Computed values

Crystal	Space group	Theory	Remark	Result
shandite-type Tl₂Pd₃S₂	-	r2SCAN meta-GGA	-	density of states within about 0.4 eV of the Fermi energy 0.507 states/eV per atom; isotropic shear modulus μ (Hill approximation) 15.82 GPa; polycrystalline Young's modulus (Hill) 43.66 GPa; second-order elastic constant C11 81.92 GPa; second-order elastic constant C12 60.27 GPa; second-order elastic constant C13 42.54 GPa
ordered RuGe₀.₅Sn₀.₅	P4/mmm, tetragonal	MACE-MPA-0 (machine-learned potential)	-	lowest zone-centre optic mode frequency (negative when imaginary) 83.87 cm⁻¹
Sr₂OTe	Cmcm, orthorhombic	DFT (PBEsol)	-	ΔHf -2.20 eV atom⁻¹
NiCo₃Rh₂	P3m1, trigonal	DFT (PBEsol)	without LO-TO splitting	highest optical phonon frequency at Γ 305 cm⁻¹